* InGa3N3Sb in P3m1, -1.5% biaxial strain in the (0001) plane: GFN1-xTB (tight binding) energy relative to the unstrained cell 4.135 meV/atom, mean in-plane stress, positive in tension -3.219 GPa
* Ti2Ni2GeSi in P21/m, -1% biaxial strain in the (010) plane: PBEsol energy relative to the unstrained cell 2.479 meV/atom, mean in-plane stress, positive in tension -2.998 GPa
* SnGeSi4 in P-1, under uniaxial strain of -1.5% in the [010] direction, other dimensions fixed: MACE-MPA-0 (machine-learned potential) energy relative to the unstrained cell 2.191 meV/atom, uniaxial stress, positive in tension -2.041 GPa
* CdMnAsCl in R3m, (10-10) in-plane biaxial strain of +2%, no out-of-plane cell relaxation: PET-OMat-S (machine-learned potential) (remark: not the ground state) energy relative to the unstrained cell 4.528 meV/atom, mean in-plane stress, positive in tension 1.277 GPa